Pt₃Pr₂ [Cmce], (011) face by r2SCAN meta-GGA => work function Φ 3.05 eV
Mn2Pt6B [Fm-3m], (311) surface by r2SCAN meta-GGA => work function Φ 4.93 eV
Pd16B3 [C2/c], (11-1) surface by RPBE => work function Φ 4.68 eV
CsCl-type YSb, (321) face by r2SCAN+rVV10 => work function Φ 4.02 eV
Ti₂Ge₃Si [Pmma], (113) face by r2SCAN meta-GGA => work function Φ 4.48 eV
CuNiSr₂ [P6₃/mmc], (0001) face, spin polarization neglected by r2SCAN+rVV10 => work function Φ 2.82 eV
AlAg₂Ca₆ [Immm], (100) face by r2SCAN meta-GGA => work function Φ 2.74 eV
La3BiO2 [C2/m], (20-1) surface by r2SCAN+rVV10 => work function Φ 2.39 eV
In₃CuSc₅ [P6₃/mcm], (10-12) face by r2SCAN+rVV10 => work function Φ 3.84 eV
Tm4N3Se [R-3m], (01-15) surface by r2SCAN meta-GGA => work function Φ 3.33 eV
MoGeAs [C2/m], (20-1) face by r2SCAN meta-GGA => work function Φ 4.64 eV
Bi₄Mg₃Sb₂ [P-1], (010) face by r2SCAN+rVV10 => work function Φ 4.16 eV